Compound, Space group, System, Theory, Remark, Result
BeGeP2, I-42d, -, r²SCAN, signs depend on the cell's orientation, piezoelectric coefficient d14 -1.7 pC/N; piezoelectric coefficient d36 -1.5 pC/N
Ga8As7N, F-43m, conduction-band electrons, r²SCAN + spin-orbit coupling, "The undoped crystal's own electrons and holes change the coefficient by 10 μV/K or more up to 10²⁰ per cm³ at 300 K, up to 10²⁰ at 600 K and up to 10²⁰ at 900 K, and the second set's often at heavier doping and lower temperature too. Those values, of which some even have their sign reversed, hang on the overlap, and on giving electrons and holes the same relaxation time. r2SCAN can close a real gap. HSE06 gives these bands no gap", maximum PF/τ at 300 K 4.3 ×10¹⁰ W/(m K² s); maximum PF/τ at 600 K 5.5 ×10¹⁰ W/(m K² s); maximum PF/τ at 900 K 8.4 ×10¹⁰ W/(m K² s)
LiSrFeF6, P21/c, -, r²SCAN+U, -, frequency-pressure slope of the highest phonon mode 7.1 cm-1/GPa; mode Grüneisen parameter γ of the highest optical phonon 0.68; smallest Gruneisen parameter of phonon modes at 50 cm-1 and above -0.1; bulk modulus 57 GPa
SrYSn6, P4/mmm, -, PBEsol + spin-orbit coupling, -, Tc (μ* = 0.10) 3.5 K; Tc (μ* = 0.16) 1.9 K
silver aluminum ditelluride, Pmn21, -, r²SCAN and r²SCAN+rVV10, -, static relative permittivity 11
NaSr2PuO6, P21/c, evaluated at temperature T = 600 K, r²SCAN, -, frequency at 50% cumulative lattice thermal conductivity for 100 nm grains 51 1/cm; frequency at 90% cumulative lattice thermal conductivity for 100 nm grains 483 1/cm
NdSF, P4/nmm, -, r²SCAN + spin-orbit coupling, -, undoped conductivity σ along lattice vector a divided by scattering time τ at 900 K 0.00045 ×10¹⁸ per Ω m s; ratio of c-axis electrical conductivity to relaxation time at 900 K without doping 0.00014 ×10¹⁸ per Ω m s
BaTeS2, Imm2, conduction-band electrons, HSE06 + spin-orbit coupling, -, 600 K Seebeck coefficient when doped to 1e+18 carriers per cubic centimeter -652 μV/K; 600 K Seebeck coefficient when doped to 1e+19 carriers per cubic centimeter -454 μV/K; 600 K Seebeck coefficient when doped to 1e+20 carriers per cubic centimeter -265 μV/K; 600 K Seebeck coefficient when doped to 1e+21 carriers per cubic centimeter -116 μV/K